Simulation summary

formula; space group; theory; heat of formation [eV per atom]
La3SnSi; Cmmm; r²SCAN; -0.8
ScHf4Se8 (scandium hafnium selenide); No. 166; r²SCAN; -1.6
VO2Te; No. 12; r²SCAN+U; -1.5
Ba3Pd4As4 (barium palladium arsenide); No. 12; r²SCAN; -1.0
Au8GeSb2; No. 12; r²SCAN; 0.1
IrY4SeS2; No. 10; r²SCAN; -1.8
Sr3Pd2Ga9 intermetallic; No. 71; r²SCAN; -0.6
Rh5ZnIn4 intermetallic; No. 123; r²SCAN; -0.5
NbCuIn intermetallic; No. 107; r²SCAN; 0.0
Ca5Mg2 intermetallic; No. 166; r²SCAN; 0.0
K6Na3GaP4 (potassium sodium gallium phosphide); No. 194; r²SCAN+rVV10; -0.5
Na2PmDyTe4; P2/m; r²SCAN+rVV10; -1.6
PuICl6; C2/m; r²SCAN+rVV10; -1.3
CaCuSb; P63/mmc; r²SCAN; -0.8
Er4Po3S4; No. 12; r²SCAN+rVV10; -1.9
Rh2PdAl8; P-1; r²SCAN; -0.6